Fm-3m NbC(100) on P63/mmc Er(0001)
functional: r²SCAN+rVV10
work of separation: 3.04 J/m2
minimum interfacial distance: 2.39 Å
contact potential difference (CPD): 0.274 eV

cubic TiC (100)/monoclinic Y2MoO6 (110) junction
functional: r²SCAN+rVV10
minimum interfacial distance: 1.88 Å
interfacial dipole: -1.29 eV

P-4m2 InGaAs2(001) [zincblende (100)] on P4/nmm TmOI(001)
functional: r²SCAN+rVV10 with HSE06 band edges
remark: 4f levels left out
valence-band edge of InGaAs2 above that of TmOI: 1.65 eV
conduction-band edge of InGaAs2 above that of TmOI: -1.81 eV

cubic NaF (100)/SiO2 (001) (I-42d) junction, fit 2
functional: r²SCAN+rVV10
minimum interfacial distance: 1.61 Å

HfZr4Ta2Nb3Al30 in I4mm
functional: GGA-PBEsol
mass density: 5.05 g cm⁻³
energy relative to competing phases: 23 meV atom⁻¹
density of states at the Fermi energy: 0.26 per eV per atom

amorphous SiO2/HfO2 with an oxide layer of 50% Ag and 50% Ta
functional: r²SCAN
remark: a learned potential made the glass
ΔVt: -0.775 V
thickness added by the inserted layer: 2.64 Å
per-cation energy referenced to the corresponding crystalline oxide: 0.082 eV

cubic YB6 (110)/rock-salt LiF (100) junction
functional: r²SCAN+rVV10
remark: this method failed a lab check: work of separation
work of separation: 0.701 J/m2

hexagonal AuSn (10-10)/triclinic HfZrO4 (110) [baddeleyite (110)] junction
functional: r²SCAN+rVV10
remark: this method failed a lab check: work of separation
work of separation: 0.764 J/m2

orthorhombic SrHfO3 (010)/cubic CaS (100) junction
functional: r²SCAN+rVV10
work of separation: 1.82 J/m2
minimum interfacial distance: 2.44 Å
interfacial dipole: -0.441 eV

YCuIn intermetallic in P-62m, #189
functional: r²SCAN
bulk elastic modulus: 83 GPa

orthorhombic Al4CO4 (110)/chalcopyrite CuBS2 (103) interface
functional: r²SCAN+rVV10 with HSE06 band edges
valence-band edge of Al4CO4 above that of CuBS2: -1.39 eV
conduction-band edge of Al4CO4 above that of CuBS2: 1.08 eV

bcc V (100)/hexagonal AlN (10-10) junction
functional: r²SCAN+rVV10
minimum interfacial distance: 2.04 Å
interfacial dipole: 0.824 eV